Calculated properties

m-HfO2, Zr_Hf defect, total magnetic moment 0 μB for q = 0 and 1 μB for q = -1; HISS (remark: the host also self-traps holes; such values missed their lab check); emission width at 0 K (hole capture at charge -1): 0.57 eV